{"formula": "diamond cubic Si", "sg": "Fd-3m", "case": "Al on Si's site next to interstitial O, net spin 0 μB at charge +1 and 1 μB at charge 0", "xc": "HISS", "remark": "one charge is never the lowest (negative U); one vibration describes it poorly; from an extrapolated curve; such values missed their lab check", "HR factor, q = +1, starting at the q = 0 geometry": 21, "HR factor, q = 0, starting at the q = +1 geometry": 46}